{"compound": "In2Pt10CS", "space_group": "Pmmm", "system": "P = 1.5 GPa", "method": "PET-MAD-S 1.6 (machine-learned potential)", "remark": "doubtful: it relaxed to a cell whose proportions differ from the given one's by over 8%", "volume [Å3/atom]": 15.2}
{"compound": "TlVCSn", "space_group": "P3m1", "method": "PET-OMat-S (machine-learned potential)", "volume [Å3/atom]": 21.1}
{"compound": "SnVSe4", "space_group": "P2/m", "method": "PBE+D3(BJ)", "volume [Å3/atom]": 22.4}
{"compound": "PbSi2S", "space_group": "Cm", "system": "P = 1.5 GPa", "method": "DFT (LDA)", "volume [Å3/atom]": 20.6}
{"compound": "Cu6SeO5", "space_group": "P3m1", "system": "P = 1.5 GPa", "method": "DFT-r2SCAN", "volume [Å3/atom]": 12.3}
{"compound": "InBNSb", "space_group": "P3m1", "system": "-0.75% biaxial strain in the (11-20) plane", "method": "DFT-PBEsol", "volume [Å3/atom]": 17.0}
{"compound": "CuCo", "space_group": "P4/nmm", "method": "PET-OMat-S (machine-learned potential)", "volume [Å3/atom]": 11.3}
{"compound": "Zr2TiSiO8", "space_group": "Cmm2", "method": "PBE+U", "volume [Å3/atom]": 11.1}